Computed values

With DFT (r2SCAN), we obtain for cubic Hf4Ru7Ge6 (Im-3m, #229) an energy of formation of -0.65 eV/atom.

Calculations on NbVW (Imma) with DFT (r2SCAN) yield an energy of formation of -0.07 eV/atom.

With r2SCAN+U+rVV10, we obtain for triclinic Cs2FeBr4 (P-1, #2) an energy of formation of -1.56 eV/atom.

Calculations on monoclinic gadolinium(III) iodate (Gd(IO3)3) (P21/c, #14) with DFT (r2SCAN) yield an energy of formation of -1.04 eV/atom. When Gd(IO3)3 (phase not stated) is measured, the formation enthalpy is -327 kcal/mol (298 K).

With r2SCAN+U, we obtain for orthorhombic ZnNiTiO(PO4)2 (Pnma, #62) an energy of formation of -2.40 eV/atom.

Calculations on tetragonal SrLaMg2 (P4/mmm, #123) with DFT (r2SCAN) yield an energy of formation of -0.08 eV/atom.

Calculations on tetragonal Pd12AgBi3 (P4/mmm, #123) with DFT (r2SCAN) yield an energy of formation of -0.20 eV/atom.

Calculations on tetragonal Ca2IrPd3Sb4 (P-4m2, #115) with DFT (r2SCAN) yield an energy of formation of -0.67 eV/atom.

With r2SCAN+rVV10, we obtain for Cs2RbKI4 (P2/m) an energy of formation of -1.73 eV/atom.

With r2SCAN+U, we obtain for V6O7F5 (P1) an energy of formation of -2.76 eV/atom.

Calculations on monoclinic KCrHfS4 (P2/m, #10) with DFT (r2SCAN) yield an energy of formation of -1.55 eV/atom.

With r2SCAN+rVV10, we obtain for C10H12O4 (P21/c) an energy of formation of -0.35 eV/atom.

Calculations on AlSn4Se6 (P1) with r2SCAN+rVV10 yield an energy of formation of -0.49 eV/atom.

Calculations on monoclinic Cs2Cu2USe4 (C2/m, #12) with r2SCAN+rVV10 yield an energy of formation of -1.19 eV/atom.

Calculations on trigonal CsErVBr6 (P312, #149) with r2SCAN+U+rVV10 yield an energy of formation of -1.80 eV/atom.

With DFT (r2SCAN), we obtain for Pt2P (Cmc21) an energy of formation of -0.36 eV/atom.

With DFT (r2SCAN), we obtain for ScTaAl2 (P4/mmm) an energy of formation of -0.36 eV/atom.

With DFT (r2SCAN), we obtain for orthorhombic Sr3Pt2Zn9 (Immm, #71) an energy of formation of -0.40 eV/atom.

With DFT (r2SCAN), we obtain for YZnSi (P63/mmc) an energy of formation of -0.72 eV/atom.

With r2SCAN+rVV10, we obtain for triclinic C16H21NOTi (P-1, #2) an energy of formation of -0.12 eV/atom.

Calculations on trigonal Fr2PoO3 (P-3, #147) with r2SCAN+rVV10 yield an energy of formation of -1.41 eV/atom.

With r2SCAN+rVV10, we obtain for orthorhombic Ag2SiSe3 (Cmc21, #36) an energy of formation of -0.29 eV/atom.

With DFT (r2SCAN), we obtain for Co3Pt (Pmm2) an energy of formation of -0.05 eV/atom.

Calculations on VMo2Pd8 (C2/m) with DFT (r2SCAN) yield an energy of formation of -0.12 eV/atom.